Computed values

Q: What does GAM give for Te1 Zr1 (P-6m2, #187)?
A: The lowest optical-branch frequency at the BZ center (negative for an imaginary mode) is 192.8 cm⁻¹.

Q: What does EAM (force field) give for Co1 Pt7 (I4/mmm, #139)?
A: The lowest optical-branch frequency at the BZ center (negative for an imaginary mode) is 76.54 cm⁻¹.